{"formula": "CdGa2SnO6(001)", "sg": "C2/c, no. 15", "case": "11.1 Å thick film", "xc": "MACE-MPA-0 (machine-learned potential)", "surface energy [J/m²]": 0.92}
{"formula": "BaSrTiSnO6", "sg": "F-43m, no. 216", "xc": "PBEsol", "static permittivity": 41.3}